Calculated properties

- SnPb5SeS5 [Pm, no. 6]: hybrid DFT (HSE06) mean interatomic distance between sulfur and its 6 nearest neighbouring atoms 2.994 Å
- BaLa3TeS3 [Imma, no. 74]: DFT-PBEsol mean interatomic distance between sulfur and its 6 nearest neighbouring atoms 3.046 Å
- Ge6TeSe3S2 [P1, no. 1]: DFT-PBEsol mean interatomic distance between sulfur and its 6 nearest neighbouring atoms 2.768 Å
- Ca5MgTeS5 [Cm, no. 8]: DFT (r2SCAN) mean interatomic distance between sulfur and its 6 nearest neighbouring atoms 2.852 Å, mean interatomic distance between tellurium and its 6 nearest neighbouring atoms 3.016 Å
- BaPb4TeS4 [Imm2, no. 44]: hybrid DFT (HSE06) mean interatomic distance between sulfur and its 6 nearest neighbouring atoms 3.067 Å
- Sr4SeSI4 [C2/m]: r2SCAN+D3(BJ) mean interatomic distance between sulfur and its 6 nearest neighbouring atoms 3.099 Å, mean interatomic distance between selenium and its 6 nearest neighbouring atoms 3.146 Å
- Pb4Sn4Se2TeS5 [Immm]: DFT (r2SCAN) mean interatomic distance between sulfur and its 6 nearest neighbouring atoms 3.005 Å
- ordered ZrSe0.25S0.75 [C2, no. 5]: DFT (r2SCAN) mean interatomic distance between sulfur and its 6 nearest neighbouring atoms 2.659 Å, mean interatomic distance between selenium and its 6 nearest neighbouring atoms 2.690 Å
- Ba4SO3 [Cmce]: hybrid DFT (HSE06) mean interatomic distance between sulfur and its 6 nearest neighbouring atoms 3.026 Å